DFT results

O at an interstitial site in low-density amorphous InGaZnO$_{4}$, ρ = 4.75 g cm⁻³, peroxo site, q = 0 geometry: d(O–Zn) = 1.92 Å, d(O–In) = 2.20 Å, d(O′–In) = 2.14 and 2.31 Å, E$_{F}$ = E$_{C}$, vs. ½O$_{2}$ by HSE (remark: a learned potential made the glass; not checked against measurements, and a related check on crystals missed; a single hole may be bound too weakly; one site in one model; includes a lasting rearrangement of the glass) -> defect formation energy, q = -1 0.44 eV
quartz (silicon dioxide) [P3$_{2}$21], H$_{i}$–V$_{O}$ center, most favourable atomic arrangement for each defect charge by r²SCAN (remark: not checked against measurements) -> lowest principal value of the elastic dipole tensor for q = -1, E$_{F}$ = E$_{VBM}$ (positive = expansive) -3.7 eV, P$_{2}$ (principal elastic dipole components ordered P$_{1}$ ≤ P$_{2}$ ≤ P$_{3}$, positive = expansive), q = -1, E$_{F}$ = E$_{VBM}$ -2.2 eV, largest elastic dipole eigenvalue at charge -1, Fermi energy at the valence-band maximum (positive if the lattice expands) 4.4 eV